Calculations on an O atom (of a hydroxyl; neighbours In at 2.14 Å (which has 5 O), In at 2.24 Å (6 O); H at 0.992 Å; 0.99 Å from the defect) at two interstitial H from a split H2 (charge 0; as one H on metal and a hydroxyl; the metals nearest to either H are Zn at 1.6 Å, Zn at 1.7 Å, In at 2.6 Å, Zn at 2.6 Å and In at 2.6 Å) in amorphous In-Zn oxide (In:Zn = 2:1) with HSE06 on r²SCAN geometries (remark: such values missed their lab check; a learned potential made the glass; the sign means little, as η is near 1) yield a quadrupole coupling C_Q of ¹⁷O of 5.08 MHz and a field-gradient asymmetry η of 0.77. With HSE06, we obtain for V_O near the a-ZrO2/a-SiO2 interface (d = 4.0 Å into a-ZrO2 from interface 2, 3 Zr nearest neighbors, E_F − E_V(a-ZrO2) = 0, O2-molecule chemical potential) (remark: one site in one model; not checked against measurements) a formation energy (charge +1) of 2.49 eV, a formation energy (charge 0) of 6.01 eV and a formation energy (charge -1) of 10.78 eV.